{"compound": "intermetallic ScMnCuPt", "space_group": "F-43m", "method": "MS2", "net magnetic moment μ [μB per atom]": 1.08}
{"compound": "Ca1 Cs1 F1 H2", "space_group": "P4/mmm", "method": "r2SCAN", "directional harmonic mean hole mass ⟨1/mh*⟩⁻¹ [mₑ]": 0.778}